Simulation summary

MACE-MPA-0 (machine-learned potential) run on La2BiSb2 (Immm) finished: formation energy = -0.94 eV/atom
r²SCAN+D3(BJ)-ATM run on GaLiGeSeS3 (P1) finished: mean electronic relative permittivity = 5.081, long-wavelength refractive index (mean over directions) = 2.254
r²SCAN+rVV10 run on VWS2Te2 (P-6m2) finished: formation energy = -0.55 eV/atom
MACE-MPA-0+D3(BJ) (machine-learned potential) run on Hg2CdSe3 (Cmc2_1) finished: shear modulus (Hill average) = 10.31 GPa, Young's modulus (Hill average) = 28.67 GPa, highest zone-centre vibration of the computed cell = 173.4 cm⁻¹, Poisson's ratio (Hill average) = 0.391, longitudinal speed of sound in a polycrystal = 2.858 km/s, transverse speed of sound in a polycrystal = 1.209 km/s
PET-OMat-S (machine-learned potential) run on InLaZn2Si (I4mm) finished: shear modulus (Hill average) = 24.66 GPa, Young's modulus (Hill average) = 65.90 GPa, elastic constant C11 = 106.2 GPa, elastic constant C12 = 41.99 GPa, elastic constant C13 = 53.79 GPa, elastic constant C33 = 90.71 GPa
r2SCAN run on Sr2GeSe4 (Ama2), under biaxial strain of -2.25% in the (001) plane finished: lowest optical phonon at the zone centre (negative if imaginary) = 42.80 cm⁻¹, mean electronic relative permittivity = 5.550, long-wavelength refractive index (mean over directions) = 2.356
PBEsol run on Cd3PBrI2 (Pm) finished: volume = 34.2 Å³/atom
SevenNet-0 (machine-learned potential) run on Ni2Co (I4/mmm), under biaxial strain of +1% in the (001) plane finished: lowest optical phonon at the zone centre (negative if imaginary) = 166.9 cm⁻¹